First-principles data

compound & space group & method & remark & shear modulus (Hill average) [GPa] & Young's modulus (Hill average) [GPa] & elastic constant C11 [GPa] & elastic constant C12 [GPa] & elastic constant C13 [GPa] & elastic constant C33 [GPa] \\
\hline
RuNiSi4 & P4/mmm & MACE-MPA-0 (machine-learned potential) & doubtful: it relaxed to a cell whose proportions differ from the given one's by over 8% & 27.01 & 76.91 & 226.7 & 122.0 & 151.0 & 207.2 \\